Computed values

* MoS$_2$, 2D sheet, isotropic in-plane strain of +1%: DFT (PBEsol) electron affinity χ 4.34 eV
* GaBiS$_3$ (space group P2$_1$/m), lattice parameters set to BiInS$_3$ values: PBE0@PBE computed E$_{gap}$ 2.26 eV
* cubic perovskite HgCsF$_3$, biaxially strained by +2% in the (001) plane: DFT (PBE) calculated density 6.206 g/cm3, average nearest-neighbor distance 2.535 Å, shortest Cs–X distance (X in the first shell) 3.312 Å, longest Cs–neighbour distance in the first coordination sphere 3.370 Å, strain perpendicular to the (001) plane -1.572 %
* ZnCd$_2$Se$_2$Te (space group Immm): DFT (PBEsol) ΔH$_f$ -0.35 eV/atom
* InGa$_3$P$_4$ (space group Cm): DFT (PBE) atomic volume 22.2 A^3/atom
* SnZnO$_2$ (space group P4mm): rev-vdW-DF2 cell parameter a 3.882 Å, cell parameter along the c axis 4.576 Å, calculated density 5.203 g/cm3, average nearest-neighbor distance 2.072 Å, shortest Sn–X distance (X in the first shell) 2.238 Å, longest Sn–neighbour distance in the first coordination sphere 2.238 Å
* WSSe (space group P-6m2): PBE+D3(BJ) atomic volume 18.6 A^3/atom
* Cr2Ni3B6 (space group Amm2): DFT (PBE) maximum local spin moment 0.000 μ_B
* CaH$_{12}$O$_6$I$_2$ (space group P321), lattice parameters set to CaH$_{12}$O$_6$Br$_2$ values: hybrid DFT (HSE06) computed E$_{gap}$ 5.04 eV
* InSc$_4$N$_5$ (space group C2/m): WC computed E$_{gap}$ 0.68 eV
* In3Al2GaSe6, sheet, +1.5% biaxial strain in its plane: DFT (PBEsol) strain energy E$_s$ 3.346 meV/atom, average in-plane stress σ$_{2D}$ (+ tensile, − compressive) 1.122 N/m
* Ce2MnN2Cl2 (space group I4/mmm): DFT (PBEsol) (remark: doubtful) total magnetic moment per atom 0.22 μ_B/atom